Simulation summary

Calculations on the orthorhombic CoTe₂ (0 1 0) surface (t_film = 12.6 Å) with PBEsol (remark: doubtful) yield a magnetic moment per atom of 0.00 Bohr magnetons per atom. With r²SCAN, we obtain for the MgO (0 0 1) surface (t_film = 10.5 Å) a valence band maximum below the vacuum level of 5.45 eV. As measured, MgO (Fm-3m) has an ionisation energy of 6.7 eV (MIES). Calculations on the Sc₃CoC₄ (1 0 0) surface (space group Immm) (t_film = 6.8 Å) with LDA yield a density of states N(E) averaged over approximately EF ± 0.2 eV of 0.762 states/eV per atom. Calculations on the (100) surface of AuCuSn2 (space group Pnnm) (10.5 Å film) with revPBE (remark: doubtful) yield a density of states N(E) averaged over approximately EF ± 0.2 eV of 0.413 states/eV per atom.